| Formula | System | Functional | Remark | Result |
|---|---|---|---|---|
| amorphous SiOC (9 at.% C, no H, modeled as Si42C10O64) | reaction Si-O + H2S → Si-SH + H-O of one molecule with one Si-O bond, single site chosen for a low-energy TS and product: bond length 1.67 Å, Si under attack bound to 4 O, departing O bound to 2 Si with a bond angle of 133° | PBE0-D3(BJ) on r²SCAN+rVV10 geometries | not checked against measurements; the glass is a bond-switching model | initial-state energy (molecule next to the bond) referenced to the free gas and the bare glass -0.50 eV |
| α-cristobalite SiO2(101) with 2.4 OSiMe3 and 2.4 OH per nm² | intact adsorbed HfCp(NMe2)3, coverage 0.61 per nm² | r²SCAN on r²SCAN+rVV10 geometries | one of several forms of this termination | change in vacuum level on adsorption (after minus before) 0.09 eV |